First-principles data

compound, case, theory, normal component of the Cl kinetic energy after 65.68 fs [eV], normal component of the Cl kinetic energy after 77.68 fs [eV], normal component of the Cl kinetic energy after 89.68 fs [eV], normal component of the Cl kinetic energy after 101.68 fs [eV]
"aminated monoclinic HfO2(001), with 3.8 bridging NH2 and 3.8 bridging OH per nm², then modified (added HCl: 1.9 per nm²)", "recoil ejection of Cl from the surface, kick along the outward normal to the Cl atom, which has 2 Cl-Hf bonds to the surface and lies 0.96 Å below the highest atom, 1.06 nm² cell at 0 K, one trajectory after a recoil of 6.975 eV", r2SCAN molecular dynamics, 3.89, 3.51, 3.17, 2.89